DFT results

r²SCAN+U+rVV10 predicts that TiVO₃ (R3c, No. 161) has a bulk modulus K of 203 GPa.

RPBE predicts that the (110) facet of CsCl-type IrAl has an adsorption energy of atomic oxygen at the GGA-RPBE level of 0.04 eV.

r²SCAN+rVV10 predicts that ZnAlAsS (R3m, No. 160) has a calculated E_gap of 1.79 eV.

r²SCANh predicts that BiCu₂Mg₂₈AlO₃₂ (Cmmm, No. 65) has a formation energy from the elements of -2.73 eV/atom.